Compound, Space group, System, Method, Remark, Distance between the Si-O neighbours that the load stretches most (at 14% shear strain) [Å], Distance between the Si-O neighbours that the load stretches most (at 14.4% shear strain) [Å]
SiO2, "P3121, no. 152", "alpha-quartz form, pure shear stress on (0001) along [-12-10], cell otherwise relaxed", r2SCAN, "the indices depend on the axes' setting, which may be turned 180° about c from the usual one; past the first instability in r2SCAN", 1.632, 1.632